Computed values

Within r2SCAN, Zn6Pt5Pd (space group P2/m) is found to have a nearest-neighbour Pt–Zn distance of 2.64 angstrom and a nearest-neighbour Pd–Zn distance of 2.66 angstrom.
Within r2SCAN, Sn2WTi5 (space group I4/mmm) is found to have a NN Ti–Ti separation of 2.78 angstrom, a nearest-neighbour Ti–W distance of 2.78 angstrom and a nearest-neighbour Ti–Sn distance of 2.90 angstrom.
Within r2SCAN, LiLa2CuO2S2 (space group P-4m2) is found to have a nearest-neighbour La–O distance of 2.36 angstrom, a nearest-neighbour Cu–S distance of 2.41 angstrom and a nearest-neighbour Li–S distance of 2.41 angstrom.
Within r2SCAN, ZnSr8Ba2 (space group C2/m) is found to have a nearest-neighbour Sr–Zn distance of 3.08 angstrom, a NN Sr–Sr separation of 3.98 angstrom and a nearest-neighbour Ba–Sr distance of 4.13 angstrom.
Within r2SCAN, WErB4 (space group Pbam) is found to have a NN B–B separation of 1.76 angstrom, a nearest-neighbour W–B distance of 2.35 angstrom and a nearest-neighbour Er–B distance of 2.65 angstrom.
Sc2HfPt3Ge3 (space group Amm2) was studied in r2SCAN, where its nearest-neighbour Pt–Ge distance equals 2.51 angstrom, its nearest-neighbour Hf–Ge distance equals 2.80 angstrom and its nearest-neighbour Sc–Ge distance equals 2.81 angstrom.
CuPt6Hf (space group P4/mmm) was studied in r2SCAN, where its nearest-neighbour Pt–Cu distance equals 2.75 angstrom, its NN Pt–Pt separation equals 2.75 angstrom and its nearest-neighbour Hf–Pt distance equals 2.79 angstrom.
Within r2SCAN, CaY7 (space group Fm-3m) is found to have a nearest-neighbour Ca–Y distance of 3.66 angstrom and a NN Y–Y separation of 3.66 angstrom.
AlPt2Mg3La2 (space group Cm) was studied in r2SCAN, where its nearest-neighbour Pt–Al distance equals 2.64 angstrom, its nearest-neighbour Mg–Pt distance equals 2.69 angstrom and its nearest-neighbour La–Pt distance equals 2.87 angstrom.
Pt4Pd3Mn (space group C2/m) was studied in r2SCAN, where its nearest-neighbour Mn–Pt distance equals 2.73 angstrom, its nearest-neighbour Pd–Pt distance equals 2.74 angstrom, its NN Pd–Pd separation equals 2.75 angstrom and its NN Pt–Pt separation equals 2.75 angstrom.
Rh3Ca4 (space group C2/c) was studied in r2SCAN, where its NN Rh–Rh separation equals 2.55 angstrom and its nearest-neighbour Ca–Rh distance equals 2.83 angstrom.
Within r2SCAN, α-AlLuB4 is found to have a NN B–B separation of 1.71 angstrom, a nearest-neighbour Al–B distance of 2.26 angstrom and a nearest-neighbour Lu–B distance of 2.58 angstrom.
Co2ZnO4 (space group Fd-3m) was studied in r²SCAN+U, where its nearest-neighbour Co–O distance equals 1.91 angstrom and its nearest-neighbour Zn–O distance equals 1.94 angstrom.
Within r2SCAN, AgNbP2O8 (space group C2/m) is found to have a nearest-neighbour P–O distance of 1.48 angstrom, a nearest-neighbour Nb–O distance of 1.94 angstrom and a nearest-neighbour Ag–O distance of 2.13 angstrom.
Within r²SCAN+rVV10, C12H17N3O3 (space group P-1) is found to have a nearest-neighbour H–N distance of 1.02 angstrom, a nearest-neighbour C–H distance of 1.08 angstrom, a nearest-neighbour C–O distance of 1.23 angstrom, a nearest-neighbour O–N distance of 1.24 angstrom and a nearest-neighbour C–N distance of 1.35 angstrom.
WPdK2S4 (space group Fddd) was studied in r²SCAN+rVV10, where its nearest-neighbour W–S distance equals 2.24 angstrom, its nearest-neighbour Pd–S distance equals 2.41 angstrom and its nearest-neighbour K–S distance equals 3.25 angstrom.